First-principles data

4H-silicon carbide, interstitial carbon next to oxygen in an interstitial position, 4H polytype, charge -2, C1 symmetry, local vibrational mode: the 3rd highest of 4 found about its light atoms, mainly a stretch of C-O by r2SCAN (remark: may lie within the host's longitudinal optical band) -> harmonic vibrational frequency 1006 cm⁻¹, harmonic wavenumber ν̃ with the defect's carbon-12 atom replaced by carbon-13 996 cm⁻¹, harmonic frequency ω with the defect oxygen atom labeled as ¹⁸O instead of ¹⁶O 987 cm⁻¹
α-cristobalite SiO2(101) with 4.9 single silanols per nm², band of the O-H stretch of weakly hydrogen-bonded OH bonded to Si (2 modes per cell) at the reacting site before the step O-HfCl3* + H2O2 → O-HfCl2(OOH)* + HCl (earlier: HfCl4 binds at O-H and loses Cl as HCl), 1.6 nm² cell by HSE06-D3(BJ) (remark: such values missed their lab check in r2SCAN+rVV10) -> intensity-weighted band centre (harmonic) 3855 cm⁻¹